Computed values

When C impurity at the (10-12) symmetric tilt boundary with [1-210] tilt axis in hexagonal close-packed Ru (one solute atom per 0.69 nm²) is calculated with DFT (PBEsol) (remark: the same calculation in r2SCAN missed its lab check), the ΔE_seg for the lowest-energy segregation site, bulk Ru interstitial reference (negative = attractive) is -0.83 eV.
When an O atom (bonded to 1 H at 0.98 Å and 3 Zn at 2.00 to 2.09 Å; bonded to the added H; 5.3 Å into the amorphous InGaZn4O7 from the interface) at Sn on Zn's site with added H (charge +3; 3.3 Å into the amorphous InGaZn4O7 from the interface) in a stack of amorphous InGaZn4O7 capped with amorphous Al2O3 is calculated with HSE06 ΔSCF (remark: atoms' shifts narrowly missed their lab check; one small model of the interface), the O 1s binding energy shift relative to the average inside the defect-free amorphous InGaZn4O7 is 1.89 eV.
When δ-Ni3Sb (with the a axis shorter than b) is calculated with DFT (r2SCAN) (remark: not checked against measurements), the combined area of the spin-up and spin-down Fermi surfaces is 35.5 Å⁻², the average carrier speed at the Fermi level is 4.49 ×10⁵ m/s and the Fermi-level DOS per atom is 0.711 states/(eV atom).
We ran DFT (r2SCAN) on a B_Si center in α-quartz silicon(IV) oxide (net spin 2 μB at charge +1 and 1 μB at charge 0, in a metastable form at charge 0) (remark: the same atoms are lower as another defect; one charge would lose its carrier to a band; from an extrapolated curve; such barriers missed their lab check, and real ones can be far lower) and found that its classical hole capture barrier at charge 0 from the configuration coordinate diagram is 0.21 eV and its Marcus barrier for hole capture in charge state 0 is 0.22 eV.
We ran LAK on r2SCAN geometries on an In atom (bonded to 5 O; 3.49 Å from the defect) at an O vacancy holding one H (charge +1; as H on metal; the missing O was bonded to 3 In and 1 Zn; nearest metals In at 2.1 Å, In at 2.3 Å, Zn at 2.4 Å, In at 2.7 Å and Zn at 3.1 Å) in In-Ga-Zn oxide (amorphous, 4:2:3 metal atomic ratio) (remark: such values missed their lab check, which had only other elements; a learned potential made the glass) and found that its QCC C_Q for In-115 is 135 MHz.
We ran r2SCAN+rVV10 on CF2 adsorbed at the bare (10-10) facet of AlN (coverage 1.08 per nm², intact) (remark: at best metastable, as a reacted form is lower in r2SCAN+rVV10) and found that its shortest bond from adsorbate C to surface Al is 2.14 Å, its shortest bond from adsorbate C to surface N is 1.50 Å and its largest change in C-F bond length on adsorption is 0.082 Å.
When Al(CH3)2ClF_ad → Al(CH3)2Cl_ad + F_ad on Al-terminated γ-TiAl (110) is calculated with harmonic transition-state theory on RPBE//rev-vdW-DF2, the log10 k_fwd (s⁻¹) at 200 °C is -0.1, the log10 k_fwd (s⁻¹) at 300 °C is 2.3, the log10 k_fwd (s⁻¹) at 400 °C is 4.0 and the common logarithm of the rate constant of the back reaction in s⁻¹ per site, at 300 °C and unit coverages is 8.7.
We ran PBEsol on r2SCAN geometries on a Si_Al center in cubic nickel monoaluminide (NiAl) in Pm-3m (rich limits set by the pure elements or spontaneous vacancies, ignoring other compounds) (remark: not checked against measurements) and found that its solution energy of Si under Ni-rich conditions, relative to bulk Si is -1.21 eV and its solution energy of Si under Al-rich conditions, relative to bulk Si is -0.09 eV.
We ran transition-state theory on rev-vdW-DF2//r2SCAN+rVV10 on the reaction RuO4 → RuO4* (in which the surface's Si-N bond parts) at a full inhibitor layer of pivalic acid (bound by tBuCOOH + NH2* → C5H9O2* + NH3; 3.4 per nm²), less one molecule per cell, on amorphous Si3N4 with 4.3 NH2 and 4.3 NH per nm² (1.16 nm² cell, gas at 10 Pa) (remark: not checked against measurements; from a constrained structure, not a true saddle; its edge-sharing tetrahedra may be unusually reactive; one patch of a glass that a learned potential made; the final products' energy is unknown; the slab has a lower form; with estimated vibrations) and found that its log₁₀ of the net reaction rate per surface site (s⁻¹) at 150 °C, side reactions ignored is -70.7, its log₁₀ of the net reaction rate per surface site (s⁻¹) at 250 °C, side reactions ignored is -57.0 and its log₁₀ of the net reaction rate per surface site (s⁻¹) at 350 °C, side reactions ignored is -47.7.
When the reaction SiH2Cl2(g) → SiHCl2* + H* (dissociative adsorption) at two neighbouring top atoms (bare C and bare C) on 4H-SiC(000-1) with all other sites capped by H (0.98 nm² cell) is calculated with r2SCAN+rVV10, the Si-C bond length of the newly formed bond in the product is 1.84 Å and the H-C bond length of the newly formed bond in the product is 1.10 Å.
We ran harmonic transition-state theory on rev-vdW-DF2 on the reaction Al(N(CH3)2)3* + TiCpCl3* → Al(N(CH3)2)3Cl* + TiCpCl2* on Al-terminated Al3Ti(110) (remark: this method missed its lab check on barriers) and found that its base-10 logarithm of the per-site forward rate constant in s⁻¹ at 200 °C and unit coverages is 1.3, its base-10 logarithm of the per-site forward rate constant in s⁻¹ at 300 °C and unit coverages is 3.0, its base-10 logarithm of the per-site forward rate constant in s⁻¹ at 400 °C and unit coverages is 4.2 and its common logarithm of the rate constant of the back reaction in s⁻¹ per site, at 300 °C and unit coverages is -0.9.
We ran PBEsol on r2SCAN geometries on lanthanum diffusion via vacancies in cubic scandium trialuminide (Al3Sc) in Pm-3m (on Al's site, paired with a vacancy of Al) (remark: the same calculation in r2SCAN missed its lab check) and found that its E_a for diffusion at constant c_v is 0.80 eV.
We ran HSE06 on r2SCAN geometries on a Ga atom (bonded to 4 O; 3.53 Å from the defect) at an O vacancy holding two H (charge 0; as two H on metals; the missing O was bonded to 1 In, 1 Ga and 2 Zn; nearest metals In at 1.9 Å, Zn at 2.4 Å, Zn at 2.4 Å, Ga at 2.7 Å and Zn at 3.4 Å) in amorphous In-Ga-Zn oxide (In:Ga:Zn = 1:1:2) (remark: such values missed their lab check; a learned potential made the glass; includes a lasting rearrangement of the glass) and found that its ⁷¹Ga C_Q is 26.9 MHz.
When the breakup of surface-bound SiI3 into an adsorbed SiI2 fragment and one iodine adatom on the scandium/silicon-terminated (010) face of ScSi (c the shortest axis, b the longest) is calculated with rev-vdW-DF2 (remark: the saddle is mainly another motion than the bond's breaking; a reactant or product has no intact minimum; further bonds break past the saddle), the transition-state Si–I bond length for the bond being broken is 2.69 Å, the ν‡ (magnitude of the imaginary frequency, fixed slab) is 51 cm⁻¹, the net adsorbate charge at the transition state from Bader analysis is -1.18 e and the change in forward activation energy on including zero-point energy is -0.01 eV.
We ran rev-vdW-DF2 on MoO2Cl2 adsorbed on Mo(110) precovered with 7.1 NH per nm² (1.12 nm² cell) (remark: this method missed its lab check on clean surfaces; the layer rearranges into a higher form than its reference, and a lower one may exist; an adsorbed state may be short-lived; it may split as it lands; the layer has a lower arrangement that the search missed; the search may have missed a lower arrangement of the layer) and found that its adsorption energy (negative values indicate binding) is -4.44 eV and its change in E_ads with respect to the pristine surface (positive = less strongly bound) is 0.55 eV.
When cyclo[CCCH2CH2CHCCH2CH] adsorbed on Ir(211) is calculated with r2SCAN+rVV10//rev-vdW-DF2 (remark: the same calculation in rev-vdW-DF2 missed its lab check), the ΔE_f [CH4(g)/H2(g) reference] is 6.77 eV.
We ran RPBE//r2SCAN+rVV10 on a neutral P atom on Si's site in Si(001)-(2×1):H at an in-plane strain of −3.0% (2.22 nm² cell) (remark: r2SCAN+rVV10 missed its lab check) and found that its segregation energy from the ninth to the top atomic layer, negative if favourable is 0.28 eV, its segregation energy to the 2nd atomic layer from the 9th (negative = energetically favored) is 0.00 eV, its E_seg(9→3), inter-row site, negative = favourable is 0.25 eV, its E_seg, 9th → 3rd layer, under a dimer row (negative if favorable) is -0.09 eV, its E_seg(9→4), inter-row site, negative = favourable is 0.15 eV and its fourth-layer segregation energy under a dimer row, referenced to the ninth layer, negative if favourable is -0.07 eV.
When the elementary step CHC* → C2* + H* at the Al/Co-terminated (110) surface of CoAl is calculated with rev-vdW-DF2 (remark: this method missed its lab check), the energy barrier for the surface reaction from the adsorbed initial state is 1.30 eV.
We ran PBE0-D3(BJ)/SMD//B3LYP-D4 on the aqueous cleavage of the Si-H bond of Si-H at a corner of a ten-atom cage cut from silicon and capped with H, as on a (111) face (a cluster model of silicon) by HF (3 further explicit waters, etchant at 1 mol/L, direct path with no adduct) (remark: this method missed its lab check) and found that its maximum Gibbs energy rise from the reactants or any minimum to a later transition state at 25 °C is 119.7 kJ/mol and its lg(k/s⁻¹) per bond from Eyring theory at 25 °C and c(etchant) = 1 mol/L is -8.2.
When the gas-phase reaction ZnH(OtBu) → ZnH + OtBu is calculated with CCSD(T)//PBE0-D3(BJ) (remark: not checked against measurements), the bond dissociation enthalpy at 298 K is 399.8 kJ/mol.
We ran DFT (r2SCAN) on polar orthorhombic (Pca21) Hf0.5Zr0.5O2 with Ge on 6.25% of the cation sites ((001) film at -2% biaxial strain, one quasi-random Hf15Zr15Ge2O64 cell, uniform polarization reversal with oxygen crossing the cation planes, through Pbcm) (remark: the same calculation in r2SCAN+rVV10 missed its lab check; real films switch at far lower fields) and found that its theoretical intrinsic coercivity from the steepest slope of the polarization-reversal path, forward is 15.3 MV/cm and its intrinsic coercive field for backward switching, from the steepest slope of the energy path is 15.8 MV/cm.
When the H_i–H_i complex in rutile (titanium(IV) oxide) (charge +1, spin 1/2, about C1 symmetry, nucleus: Ti with 6 O at 1.87 to 2.03 Å, 2.87 Å from the atom with the most spin) is calculated with DD-PBE0 on HSE06 geometries (remark: this charge is never the stable one), the spin-up minus spin-down electron count in the atom's Voronoi cell is 0.103 electrons.
When an O atom (bonded to 1 In, 1 Ga and 1 Zn at 1.93 to 2.06 Å) in a-InGaZnO4 (defect-free, quenched sample 6) is calculated with r2SCAN with semicore states (remark: such values missed their lab check; a learned potential made the glass), the ¹⁷O C_Q is 4.66 MHz.
We ran DFT (r2SCAN) on H interstitial in amorphous In-Zn-O (In:Zn = 1:2) (charge -1, as a hydroxyl whose O is bonded to Zn at 2.07 Å, Zn at 2.09 Å, Zn at 2.20 Å, with the next O 1.99 Å from H) (remark: a learned potential made the glass; this method's wavenumbers just missed their lab check) and found that its O-H stretching frequency in the harmonic approximation is 3523 cm⁻¹, its length of the O–H bond is 0.976 Å and its Bader atomic charge of H is 0.56 e.